First-principles data

compound; symmetry; case; functional; remark; result
amorphous Hf0.5Zr0.5O2 on amorphous SiO2; -; "Zr atom (bonded to 6 O at 1.99 to 2.58 Å; 5.7 Å into the amorphous Hf0.5Zr0.5O2 from the interface) in a stack"; HSE06; one small model of the interface; intrinsic-atomic-orbital (IAO) charge of Zr (ground state) 1.60 e
heavily F-doped ZnO (P6₃mc) at a doping level of 8.8×10²⁰ cm⁻³ (2.08% of O replaced); -; without spin-orbit coupling, periodic arrangement of neutral dopant atoms, undoped bulk r2SCAN cell dimensions; TASK on r²SCAN geometries; not checked against measurements; Fermi level above the conduction band edge (undoped host with as many electrons in jellium) 0.987 eV
e + SnClI3 → I + SnClI2+ + 2e (dissociative ionization, gas phase); -; -; r²SCAN-D4//ωB97X-D3(BJ); not checked against measurements; thermochemical threshold energy at 0 K 10.26 eV
amorphous TiO2 surface with an OH density of 4.1 nm⁻²; -; "tetrakis(dimethylamido)titanium adsorbed on a full inhibitor layer of bis(dimethylamino)dimethylsilane (bound by SiMe2(NMe2)2 + H* → SiC4H12N* + C2H7N; 2.0 per nm²), less one molecule per cell,, 1.46 nm² supercell"; HSE06-D3(BJ)//r²SCAN+rVV10; "not checked against measurements; one patch of a glass that a learned potential made"; molecular adsorption energy (negative if bound) -1.63 eV
amorphous InGaZnO4 surface with an OH density of 6.9 nm⁻²; -; etch step *In + *OH + HBr(g) → *In-Br + H2O(g) (HBr turning OH into H2O, with its Br going to In), 1.16 nm² surface cell; rev-vdW-DF2//r²SCAN+rVV10; "not checked against measurements; one patch of a glass that a learned potential made; the surface is metastable, as it has a lower form"; "adsorption energy before reaction (negative if bound) -0.42 eV; reaction energy (from the separated reactants to the separated products) -1.16 eV; reaction energy (from the separated reactants to the adsorbed products, before desorption) -1.52 eV; desorption energy of the gaseous product 0.36 eV"
an intermediate of the gas-phase ligand exchange TiCl4 + Al(C2H5)3 → Ti(C2H5)Cl3 + Al(C2H5)2Cl; -; singlet, with both the old and the new bonds; r²SCAN-D4//ωB97X-D3(BJ); not checked against measurements; enthalpy at 298 K relative to the separated reactants -48.7 kJ/mol
HfN; Fm-3m; Ta migration by the vacancy mechanism, on Hf's site, paired with a vacancy of Hf; optB86b-vdW on r²SCAN geometries; "not checked against measurements; activation energies built on it missed their lab check"; "migration barrier (in all three dimensions) 4.68 eV; top of the highest hop in which the guest moves (above the lowest guest-vacancy pair) 4.68 eV"
Mo(NH2)F2* + H* → Mo(NH2)F* + HF* on the Mo/N-terminated β-Mo2N(001) surface; -; -; rev-vdW-DF2; this method puts whole depositions too far uphill; reaction energy (each species adsorbed separately) 1.48 eV